Calculated properties

the Pd5InAl2(1 1 6) surface (I4/mmm) was studied in r²SCAN, where its surface energy σ equals 1.43 J m-2.
the SrIr2O6(10-12) surface (P-31m) was studied in r²SCAN (remark: may be polar), where its surface energy σ equals 0.95 J m-2.